Simulation summary

amorphous InGaZnO4 of low density (4.75 g/cm³), In atom (bonded to 5 O; to 6 O without the defect; 2.55 Å from the defect) at interstitial H (charge -1; as a hydroxyl; nearest metals In at 2.5 Å, Zn at 2.6 Å, In at 2.8 Å, Zn at 2.8 Å and Zn at 2.8 Å) by LAK on r2SCAN geometries (remark: such values missed their lab check, which had only other elements; a learned potential made the glass; metals trap two of the electrons, and in HSE06 such forms are almost never as stable as charge +1; includes a lasting rearrangement of the glass) -> ¹¹⁵In quadrupolar coupling constant C_Q -283 MHz